At the PBE0-D3(BJ) level, gaseous [GaH2Br]2 shows a dipole moment of 0.24 D, a HOMO energy of -8.19 eV, a theoretical HOMO-LUMO gap of 7.13 eV, a zero-point energy of 81.2 kJ/mol, a standard entropy at 298 K of 391 J/(mol K) and a harmonic wavenumber of the strongest infrared band of 696 cm-1.

At the r2SCAN+rVV10 level, a short-circuited SrRuO3/PbZr0.5Ti0.5O3/SrRuO3 (001) capacitor with a tetragonal P4mm film and RuO2-terminated electrodes (17 cation planes thick, ending in PbO, ordered alloy, cubic perovskite SrRuO3 strained to fit the film, abrupt single-domain model, planes counted from the interface that the polarization points away from) (remark: not checked against measurements) shows an out-of-plane polar cation-anion offset in cation plane 7 of 0.43 Å, an out-of-plane polar cation-anion offset in cation plane 8 of 0.32 Å, an out-of-plane polar cation-anion offset in cation plane 9 of 0.42 Å, an out-of-plane polar cation-anion offset in cation plane 10 of 0.32 Å, an out-of-plane polar cation-anion offset in cation plane 11 of 0.42 Å and an out-of-plane polar cation-anion offset in cation plane 12 of 0.32 Å.

According to rev-vdW-DF2 on r2SCAN+rVV10 geometries, the reaction Si-CH3 + H2O → Si-OH + CH4 of one molecule with one Si-CH3 bond in a-SiC:H (42 at.% H, Si40C44H60) (at one 1.89 Å bond picked for a low product, with the attacked Si bonded to 3 C and 1 Si, and the leaving C to 3 H and 1 Si at angles of 107°, 107° and 119° to the bond) (remark: barely checked against measurements; the glass is a bond-switching model; probably about 0.2 eV too low, to judge by coupled cluster on molecules) has a transition-state energy (relative to the free gas and the empty glass) of 1.85 eV and an activation barrier (from the molecule's lowest state beside the bond) of 1.30 eV.

At the RPBE on rescaled r2SCAN geometries level, a freestanding 1.36-nm-thick (110)-oriented thin film of MoSi2 (I4/mmm) (6-layer slab) (remark: this method missed its lab check on elements' work functions) shows a work function of 4.02 eV.

According to rev-vdW-DF2, CHICO adsorbed on the Ru(0001) surface (remark: some starts fell apart, so it may be short-lived) has a C-I bond length within the adsorbate of 2.27 Å.

At the r²SCAN level, O vacancy in amorphous In–Ga–O with a cation ratio In:Ga of 2:1 (sample #3, 180 atoms) (remark: a learned potential made the glass; not checked against measurements) shows a mean energy over all O sites, relative to the most stable form found (charge +2, each only locally relaxed) of 1.61 eV and a standard deviation of the energy over all O sites (charge +2, each only locally relaxed) of 0.67 eV.

At the optB88-vdW//rev-vdW-DF2 level, CH3CH(CH2)CH3 adsorbed on the (110) facet of Al3Ti with Al as the terminating layer (remark: the same calculation in rev-vdW-DF2 missed its lab check) shows a formation energy (against CH4(g) and H2(g)) of 2.19 eV.

According to HSE06-D3(BJ)//r2SCAN+rVV10 with a ωB97M-V cluster correction, the reaction Cl* + H* → HCl(g) (recombinative desorption) at the two atoms of one dimer (Si-Cl and Si-H) on otherwise H-covered Si(001) with a (2×1) reconstruction (slab model with a 2.36 nm² lateral cell) (remark: r2SCAN+rVV10 missed its lab check on barriers; no saddle was found) has an activation barrier of 3.12 eV.

At the rev-vdW-DF2//r2SCAN+rVV10 level, atomic Cl adsorbed on GaN(0001), with three Cl for every four top Ga atoms (coverage 0.95 per nm², reacted: on 1 Ga, Cl came loose from the slab, and in the surface 4 Ga-Cl bonds opened and 1 Ga-Cl bond formed) (remark: not checked against measurements; the slab has an unscreened polarization field; other products may be lower) shows a reactive adsorption energy from the gas (negative if exothermic) of -1.24 eV.

According to transition-state theory on optB88-vdW//r2SCAN+rVV10, the reaction HfCl4 → HfCl3* + Cl* at a full inhibitor layer of (dimethylamino)trimethylsilane (bound by SiMe3(NMe2) → SiC3H9* + C2H6N*; 1.3 per nm²) on bare C54-TiSi2(001) slab (1.57 nm² surface unit cell, gas-phase pressure of 10 Pa) (remark: not checked against measurements; from a constrained structure, not a true saddle; the inhibitors move aside, over an unknown barrier; the slab has a lower form; the top may be a constrained point on the way into the layer; with estimated vibrations) has a log10 of the net rate per site in s⁻¹, ignoring competing reactions (150 °C) of 2.8, a log10 of the net rate per site in s⁻¹, ignoring competing reactions (250 °C) of 2.2 and a log10 of the net rate per site in s⁻¹, ignoring competing reactions (350 °C) of 1.8.

At the r2SCAN+rVV10 level, a surface Zn atom (bonded to 3 O, and to O of the adsorbate; 1.0 Å below the adsorbate-free surface's top heavy atom) beside reacted CO2 (turned into CHO3 (with OH from the slab, on In and Zn)) on amorphous InGaZnO4 surface with OH at an areal density of 6.9 nm⁻² (0.86 nm⁻² coverage) (remark: one small patch, and a learned potential made the glass; the surface is metastable, as it has a lower form; other products may be lower) shows a shortest bond length Zn-O of 1.85 Å, a longest bond length Zn-O of 1.99 Å and a bond length Zn-O (to the adsorbate) of 2.17 Å.

At the CCSD(T)//PBE0-D3(BJ) level, the gas-phase reaction SiF3(OPh) → SiF3 + OPh (remark: not checked against measurements) shows a bond dissociation enthalpy at 298 K of 449.8 kJ/mol.

According to r2SCAN on r2SCAN+rVV10 geometries, a surface Hf atom (bonded to 7 O; 1.6 Å below the adsorbate-free surface's top heavy atom) beside intact adsorbed NMe3 on hydroxylated monoclinic HfO2(-111), with 2.3 terminal OH and 2.3 bridging OH per nm² (coverage 0.76 per nm²) has a Bader charge of Hf (ground state) of 2.68 e and a Bader charge of Hf (with the core hole, counting its charge) of 2.82 e.

At the r2SCAN-D4//ωB97X-D3(BJ) level, the gas-phase dissociative ionization e⁻ + MoOCl(OMe) → MoO(OMe) + Cl⁺ + 2 e⁻ (remark: not checked against measurements) shows a thermochemical threshold energy at 0 K of 17.38 eV.

According to r2SCAN+rVV10, AbA/CaC/AbA-stacked 3-layer H-MoTe2 (anions in capital letters, lowest plane first, electric field D/ε0 applied along the stacking axis, positive bottom to top, atoms not allowed to move) (remark: not checked against measurements) has a theoretical band gap at 2 V/nm of 0.837 eV.

At the optB86b-vdW level, two-layer SnS2 with antiparallel alignment and atomic planes ordered AbC AcB from bottom to top (atomic planes listed from the bottom, A/B/C for anions and a/b/c for cations) (remark: not checked against measurements) shows a valence band maximum relative to the vacuum above of -6.849 eV and a conduction band minimum relative to the vacuum above of -5.478 eV.

At the HSE06 level, a Si dangling bond back-bonded to two O atoms and one Si atom near the SiO2/Si0.75Ge0.25(110) interface (Si0.75Ge0.25 strained to Si) (1.4 Å into the amorphous SiO2 from interface 1, total charge 0, reaction: Si-H → bare Si + H on a nearby anion) (remark: one path at one site in one model; this method missed its lab check) shows a forward barrier of 3.43 eV, a reverse barrier of 0.95 eV and a reaction energy (final less initial state) of 2.48 eV.

According to DD-PBE0 + transition-state theory with r2SCAN prefactors, H interstitial in 2:3:1 (In:Ga:Zn) amorphous In-Ga-Zn oxide (sample #6, 174 atoms) (remark: a learned potential made the glass; the activation energy is too high, to judge by measurements) has an activation energy of the defect's diffusivity (charge +1, 100 to 400 °C) of 1.34 eV and a log10 of the diffusivity's Arrhenius prefactor in cm²/s (charge +1, 100 to 400 °C) of -2.3.

At the harmonic transition-state theory on RPBE//rev-vdW-DF2 level, the reaction SiH2Br* → SiHBr* + H* on Si-terminated TiSi(210) (axes b < c < a) shows a log10 of the forward rate constant in s⁻¹ (200 °C) of 9.9, a log10 of the forward rate constant in s⁻¹ (300 °C) of 10.5, a log10 of the forward rate constant in s⁻¹ (400 °C) of 10.9 and a log10 of the backward rate constant in s⁻¹ (300 °C, per site at unit coverages) of 12.2.

According to r²SCAN, crystalline InGaZnO4 (R3m) at a substitutional Se doping level of 1.4×10²¹/cm³ (O-site fraction 2.78%) (crystal with Ga and Zn in separate layers, periodic array of neutral dopants, site beside 1 Ga and 3 Zn, at the undoped r2SCAN lattice, a competing form, moved to the site beside 1 Zn and 3 In, site symmetry m) (remark: not checked against measurements) has an energy relative to the preferred form with site symmetry m of 0.27 eV, a mean nearest-neighbor distance of Se of 2.436 Å, a shortest nearest-neighbor distance of Se of 2.226 Å, a longest nearest-neighbor distance of Se of 2.508 Å and a displacement of Se from the lattice site of 0.26 Å.

At the ωB97M-V//ωB97X-D3(BJ) level, the gas-phase dissociation InH(NMe3)⁺ → InH⁺ + NMe3 (remark: not checked against measurements) shows a dissociation energy at 0 K of 1.85 eV.

At the optB88-vdW//rev-vdW-DF2 level, adsorbed C2H4 on Si-terminated tetragonal WSi2(112) (remark: the same calculation in rev-vdW-DF2 missed its lab check on binding energies) shows a harmonic free energy of adsorption at 10 Pa (200 °C) of -0.08 eV, a harmonic free energy of adsorption at 10 Pa (300 °C) of 0.18 eV and a harmonic free energy of adsorption at 10 Pa (400 °C) of 0.43 eV.

According to ωB97M-V//ωB97X-D3(BJ), gaseous W(CO)3(N2)⁺ (cation of: tricarbonyl(dinitrogen)tungsten) has a ground-state spin multiplicity of 2.

According to r2SCAN+rVV10, a C atom (bonded to 3 H and C; one of 2 alike) of intact adsorbed SiH3(NEt2) on adsorbate-free (111) surface of CoSi2 with Si/Co/Si as its top three atomic layers (0.91 nm⁻² coverage) (remark: at best metastable, as a reacted form is lower) has a bond length C-H of 1.09 Å, a bond length C-C of 1.51 Å and a height above the adsorbate-free surface's top heavy atom of 3.1 Å.

According to PBEsol, CaCoSi (P4/nmm) (geometry optimized at the r²SCAN level) (remark: without dispersion, so weakly bound layers or chains may lie too far apart) has a product ρλ of resistivity and mean free path (constant mean free path, along a) of 16.7 ×10⁻¹⁶ Ω m², a product ρλ of resistivity and mean free path (constant mean free path, along c) of 13.4 ×10⁻¹⁶ Ω m² and a product ρλ of resistivity and mean free path (constant mean free path, from the conductivity's mean over directions) of 15.5 ×10⁻¹⁶ Ω m².

At the LDA on r2SCAN+rVV10 geometries level, a vacancy of O at the 180° domain wall on (100) in polar orthorhombic (Pca21) ZrO2 (with the tetragonal pattern reversed and the polar layers in register, charge +2, defect at (0.25, 0.25, 0.25) of the non-polar parent's cell, 4-fold O site, one defect per 51 Å² of wall) (remark: not checked against measurements; the wall slides freely from some places; uncorrected for its images' field, which can attract the wall) shows a binding energy to the wall (positive if they attract) of 0.264 eV.

According to a collision-limit estimate on CCSD(T)//PBE0-D3(BJ), the gas-phase reaction NbCl4(NMe2) → NbCl4 + NMe2 (remark: not checked against measurements) has a log10 of an upper bound on the high-pressure rate constant in s⁻¹ (200 °C) of -8.6, a log10 of an upper bound on the high-pressure rate constant in s⁻¹ (300 °C) of -3.7 and a log10 of an upper bound on the high-pressure rate constant in s⁻¹ (400 °C) of -0.4.

At the PBEsol level, a single Co adatom on Rh(111) (unreacted with the surface) (remark: the same calculation in r2SCAN+rVV10 missed its lab check) shows a binding energy against the free atom (positive if bound) of 4.40 eV.

At the harmonic transition-state theory on rev-vdW-DF2 level, the reaction AlH2(Cp)* → AlH(Cp)* + H* on Al/Ir-terminated IrAl(110) (remark: this method missed its lab check on barriers; the saddle has no imaginary mode on a rigid slab) shows a log10 of the backward rate constant in s⁻¹ (300 °C, per site at unit coverages) of 10.7 and a log10 of the reaction probability per collision from the gas (300 °C) of 0.0.

At the transition-state theory on r2SCAN+rVV10 level, (tert-butylimido)tris(dimethylamido)tantalum adsorbed on clean molybdenum (110) surface (1.12 nm² of surface per supercell) shows a Arrhenius activation energy of molecular desorption (250 °C) of 4.13 eV, a log10 of the prefactor of molecular desorption in s⁻¹ (250 °C) of 23.4, a log10 of the rate constant of molecular desorption in s⁻¹ (150 °C) of -25.9, a log10 of the rate constant of molecular desorption in s⁻¹ (250 °C) of -16.4, a log10 of the rate constant of molecular desorption in s⁻¹ (350 °C) of -10.0 and a log10 of the rate constant of molecular desorption in s⁻¹ (450 °C) of -5.5.

At the optB88-vdW//r2SCAN+rVV10 level, an inhibitor layer of HCOOH (bound by HCOOH → CHO2* + ½ H2) on clean copper (111) surface (1.48 nm² of surface per supercell) (remark: r2SCAN+rVV10 missed its lab check on layers' densities and losses) shows a reaction energy per added molecule (from 0 to 0.7 per nm²) of -0.62 eV, a reaction energy per added molecule (from 0.7 to 1.3 per nm²) of -0.67 eV, a reaction energy per added molecule (from 1.3 to 2 per nm²) of -0.72 eV, a reaction energy per added molecule (from 2 to 2.7 per nm²) of -0.66 eV, a reaction energy per added molecule (from 2.7 to 4 per nm²) of -0.66 eV and a reaction energy per added molecule (from 4 to 4.7 per nm²) of -0.68 eV.

At the HSE06 on r2SCAN+rVV10 geometries level, wurtzite ZnO with Be on 25% of the cation sites (stress-free, one quasi-random Zn36Be12O48 cell, uniform polarization reversal through the layered hexagonal structure) (remark: not checked against measurements) shows a switching barrier of 179.3 meV per formula unit.